Calculated properties

Formula & Symmetry & Case & Method & E$_{b}$ of one added H atom [eV] & Excess volume of the cell with one added H atom over the pristine cell [Å³] & net cell magnetic moment change ΔM for one added H atom [Bohr magnetons] \\
\hline
Os$_{4}$LaB$_{4}$ & No. 86 & interstitial H & DFT-r2SCAN & -0.15 & 2.1 & 0.00 \\